First-principles data

Sr<sub>2</sub>Rh<sub>2</sub>Al in #71 by r²SCAN → Rh–Al nearest-neighbor distance 2.48 angstrom, Sr–Rh nearest-neighbor distance 3.15 angstrom
Th<sub>4</sub>Pd<sub>10</sub>In<sub>21</sub> in #12 by r²SCAN → atomic volume 21.5 Å³/atom
SrBi<sub>4</sub>Cu<sub>3</sub>O<sub>12</sub> in #204 by r²SCAN+U → number of electrons in occupied 6s states per Bi atom 1.4, occupied Bi 6s band center relative to the Fermi level -9.15 eV, number of electrons in occupied 6p states per Bi atom 1.2, occupied Bi 6p band center relative to the Fermi level -5.18 eV, number of electrons in occupied 3d states per Cu atom 9.2, occupied Cu 3d band center relative to the Fermi level -4.33 eV
La<sub>3</sub>NTe<sub>3</sub> in #12 by r²SCAN+rVV10 → number of electrons in occupied 5d states per La atom 1.7, normalized first moment of the occupied La 5d projected density of states about the VBM -2.77 eV, number of electrons in occupied 4f states per La atom 0.2, normalized first moment of the occupied La 4f projected density of states about the VBM -1.63 eV, number of electrons in occupied 2p states per N atom 3.8, normalized first moment of the occupied N 2p projected density of states about the VBM -2.29 eV
RbFeMo2O8 in P-3m1 by r²SCAN+U → molybdenum electric field gradient (V<sub>zz</sub>) 1.93 ×10²¹ V/m², asymmetry parameter η of the Mo EFG tensor 0.01, magnitude of C<sub>Q</sub>(Mo) 1.03 MHz, maximum molybdenum nuclear quadrupole resonance (NQR) frequency 0.308 MHz
Sr2GdNbO6 in P21/c by r²SCAN → number of electrons in occupied 2p states per O atom 5.0, normalized first moment of the occupied O 2p projected density of states about the VBM -1.68 eV
La<sub>2</sub>Ag<sub>3</sub>ZnIn<sub>4</sub> in #115 by r²SCAN → magnitude of C<sub>Q</sub>(Zn) 7.08 MHz, maximum zinc nuclear quadrupole resonance (NQR) frequency 2.12 MHz
CaRh6SiSb3 in P-6m2 by r²SCAN → R at λ = 450 nm 53 %, R at λ = 550 nm 49 %, R at λ = 633 nm 50 %, R at λ = 650 nm 51 %
ordered Ge<sub>0.75</sub>Si<sub>0.25</sub> in #115 by r²SCAN → linear pressure coefficient of E<sub>g</sub> 42.8 meV/GPa, calculated hydrostatic deformation potential of the gap (dE_g/dlnV) -3.34 eV, hydrostatic bulk modulus 78.0 GPa
Rb<sub>6</sub>CdBr<sub>8</sub> in #225 by r²SCAN+rVV10 → Cd–Br nearest-neighbor distance 2.82 angstrom, Rb–Br nearest-neighbor distance 3.38 angstrom
YAuBi2 in P4/nmm by r²SCAN+rVV10 → PDOS(E<sub>F</sub>) of yttrium 4d orbitals per eV per atom of Y 0.31, PDOS(E<sub>F</sub>) of gold 5d orbitals per eV per atom of Au 0.054, PDOS(E<sub>F</sub>) of bismuth 6s orbitals per eV per atom of Bi 0.030, PDOS(E<sub>F</sub>) of bismuth 6p orbitals per eV per atom of Bi 0.37
Y<sub>2</sub>RhAuAl<sub>4</sub> in #38 by r²SCAN → rhodium electric field gradient (V<sub>zz</sub>) 3.06 ×10²¹ V/m², asymmetry parameter η of the Rh EFG tensor 0.04
YAgIn<sub>2</sub> in #123 by r²SCAN → number of electrons in occupied 5p states per In atom 2.2, occupied In 5p band center relative to the Fermi level -2.55 eV
Ca<sub>2</sub>YbTaO<sub>6</sub> in #7 by r²SCAN → Ta–O nearest-neighbor distance 1.97 angstrom, Yb–O nearest-neighbor distance 2.17 angstrom, Ca–O nearest-neighbor distance 2.24 angstrom
Hf<sub>4</sub>CNS<sub>2</sub> in #164 by r²SCAN → ρλ figure of merit along the worst transport axis 29.0 ×10⁻¹⁶ Ω m²
C<sub>14</sub>H<sub>22</sub>O<sub>2</sub> in #4 by r²SCAN+rVV10 → m<sub>h</sub>* at 16° from [10−1] 36 m_0, effective hole mass parallel to b 48 m_0